Computed values

A neutral vacancy on the Mo sublattice (site 2 of 2) in NbWMo$_{2}$S$_{8}$ (P3m1, No. 156) (pure-element reservoirs, 36-atom supercell) was studied in PBE+D3(BJ), where its ΔE$_{f}$ equals 6.92 eV.
Within SevenNet-0 (machine-learned potential), a neutral Al vacancy (site 4 of 4) in InGaAl2N4 (Cm) (32-atom cell, from the pure elements) is found to have a ΔE$_{f}$ of 8.00 eV.
A neutral vacancy on the Ge sublattice (site 2 of 5) in Ge$_{5}$Si$_{3}$ (Cm, No. 8) (Si-rich environment, 32 atoms per supercell) was studied in r2SCAN meta-GGA (remark: doubtful), where its ΔE$_{f}$ equals 2.78 eV.
Within DFT (PBEsol), a neutral Si antisite on the Ti site (next to 3 Ge and 7 Si) in Ti$_{2}$GeSi$_{3}$ (C2, No. 5) (pure-element reservoirs, 36-atom supercell) is found to have a ΔE$_{f}$ of 4.17 eV.